Simulation summary

According to DD-r²SCANH, Te substituting for Br in H6AlO4Br (C2/c) (1 in 4) has a computed gap between filled and empty levels of 3.807 eV, a net spin moment of the cell of 1 μB and a largest spin moment on one atom of 0.608 μB.